Simulation summary

According to r2SCAN, Ca2Sc4SiSe5 in P2/m has a density of 4.27 g/cm³, an energy above competing phases of 20 meV/atom, a cohesive energy of 4.97 eV/atom and a states at Fermi level of 0.27 per eV per atom.
At the r2SCAN level, Li4UO3NF in Cm shows a density of 5.54 g/cm³ and a cohesive energy of 5.06 eV/atom.
According to r2SCAN, SrYMgFeO6 in Pc has a density of 5.27 g/cm³, an energy above competing phases of 8 meV/atom and a cohesive energy of 5.63 eV/atom.
At the r²SCAN+rVV10 level, Zr3SeS5 in P31m shows a density of 4.05 g/cm³, an energy above competing phases of 1 meV/atom and a cohesive energy of 5.76 eV/atom.
According to r²SCAN+D4, ZrNb2 in P4/nmm has a density of 7.83 g/cm³, an energy above competing phases of 60 meV/atom and a states at Fermi level of 1.46 per eV per atom.
According to r²SCAN+U, MnTe2O5 in Pbcn has a density of 5.21 g/cm³ and an energy above competing phases of 13 meV/atom.
At the r²SCAN+rVV10 level, Rb3Cu5Se5 in C2221 shows a density of 4.20 g/cm³, an energy above competing phases of 106 meV/atom, a cohesive energy of 3.40 eV/atom and a states at Fermi level of 0.27 per eV per atom.
According to r2SCAN, YGe2Si6O in R-3m has a density of 3.54 g/cm³, an energy above competing phases of 7 meV/atom and a cohesive energy of 4.98 eV/atom.
At the r2SCAN level, Ba6SrCa2Al6O18 in R-3m shows a density of 4.55 g/cm³, an energy above competing phases of 16 meV/atom and a cohesive energy of 5.95 eV/atom.
At the r2SCAN level, Fe3CoAs4 in Pm shows a density of 7.87 g/cm³, an energy above competing phases of 61 meV/atom, a cohesive energy of 3.89 eV/atom and a states at Fermi level of 0.34 per eV per atom.
According to r2SCAN, TiRh2Be in Fm-3m has a density of 8.58 g/cm³, a cohesive energy of 5.71 eV/atom and a states at Fermi level of 0.082 per eV per atom.
At the r²SCAN+rVV10 level, Ca2AsI in R-3m shows a density of 3.85 g/cm³, an energy above competing phases of -42 meV/atom and a cohesive energy of 3.89 eV/atom.
According to r2SCAN, Ir2MnSn in Fm-3m has a density of 14.90 g/cm³ and a states at Fermi level of 0.282 per eV per atom.
At the r²SCAN+U level, aluminum vanadate in Cmcm shows a density of 3.65 g/cm³ and an energy above competing phases of 21 meV/atom.
According to r2SCAN, PtHfO4 in P2/c has a density of 10.43 g/cm³, an energy above competing phases of 89 meV/atom and a cohesive energy of 6.03 eV/atom.
At the r2SCAN level, Li2Ba4SrGa2P4H2S2 in P21/c shows a density of 3.94 g/cm³, an energy above competing phases of 39 meV/atom and a cohesive energy of 3.75 eV/atom.
At the r2SCAN level, L12 TiPd3 shows a density of 10.33 g/cm³, an energy above competing phases of 9 meV/atom, a cohesive energy of 4.90 eV/atom and a states at Fermi level of 0.30 per eV per atom.
According to r2SCAN, Hg2VO3 in C2/m has a density of 7.91 g/cm³, an energy above competing phases of 10 meV/atom and a cohesive energy of 3.91 eV/atom.
According to r2SCAN, LiRu7N in Imm2 has a density of 10.72 g/cm³, an energy above competing phases of 44 meV/atom, a cohesive energy of 5.67 eV/atom and a states at Fermi level of 0.72 per eV per atom.
According to r²SCAN+rVV10, Cs4Si4Te3Se7 in Cc has a density of 3.96 g/cm³, an energy above competing phases of 3 meV/atom and a cohesive energy of 3.60 eV/atom.
At the r²SCAN+rVV10 level, Ge3Te2Cl6 in P-1 shows a density of 3.28 g/cm³, an energy above competing phases of 40 meV/atom and a cohesive energy of 3.04 eV/atom.
At the r2SCAN level, LiNi3Zn2 in P-3m1 shows a density of 7.73 g/cm³, an energy above competing phases of 14 meV/atom, a cohesive energy of 3.24 eV/atom and a states at Fermi level of 0.19 per eV per atom.
At the r2SCAN level, FeNiPtCu in Pmmm shows a density of 12.38 g/cm³, an energy above competing phases of 51 meV/atom, a cohesive energy of 4.89 eV/atom and a states at Fermi level of 0.58 per eV per atom.
At the r2SCAN level, YMgSi in P63/mmc shows a density of 3.59 g/cm³, an energy above competing phases of 169 meV/atom, a cohesive energy of 3.99 eV/atom and a states at Fermi level of 0.21 per eV per atom.
According to r2SCAN, YTh2N3 in P-3m1 has a density of 10.01 g/cm³, a cohesive energy of 6.84 eV/atom and a states at Fermi level of 0.332 per eV per atom.
At the r2SCAN level, potassium dithioferrate in C2/c shows a density of 2.64 g/cm³, an energy above competing phases of -57 meV/atom and a cohesive energy of 3.90 eV/atom. In the lab, it shows a density of 2.56 g/cm³.
At the r2SCAN level, dysprosium aluminate in Pnma shows a density of 7.78 g/cm³ and an energy above competing phases of -9 meV/atom. Experiment gives it a density of 7.702 g/cm³ (perovskite, from unit-cell volume).
At the r²SCAN+rVV10 level, Mg3Te2Se in Imm2 shows a density of 3.66 g/cm³, an energy above competing phases of 19 meV/atom and a cohesive energy of 3.35 eV/atom.
At the r2SCAN level, BeCo2O4 in Pnma shows a density of 5.61 g/cm³, an energy above competing phases of -7 meV/atom and a cohesive energy of 5.32 eV/atom.
At the r²SCAN+U level, Ta2V4O9 in P-1 shows a density of 7.03 g/cm³ and an energy above competing phases of 23 meV/atom.
According to r²SCAN+rVV10, WAs2Te2 in R3m has a density of 7.65 g/cm³, an energy above competing phases of 21 meV/atom and a cohesive energy of 3.95 eV/atom.
According to r2SCAN, Cs3RbPb2Ge2 in C2 has a density of 4.79 g/cm³, an energy above competing phases of 23 meV/atom and a cohesive energy of 2.35 eV/atom.